Computed values

Crystal	Symmetry	System	Method	Remark	First plasmon energy Ep (best-conducting or mean polarisation) [eV]
tetragonal Al28Si6P21	P-4m2	wavelength: 555, thickness: 200	r²SCAN, for the best-conducting or the mean polarisation	above a zero of ε1 at 0.77 eV that is too damped to count	17.13
orthorhombic Pa2Fe3Co	Pmna	-	r²SCAN, for the best-conducting or the mean polarisation	above a zero of ε1 at 0.42 eV that is too damped to count	15.76
MgHf2N3	Immm	-	r²SCAN, for the best-conducting or the mean polarisation	-	2.35
monoclinic Ti7O9N2	C2/m	-	r²SCAN, for the best-conducting or the mean polarisation	-	2.12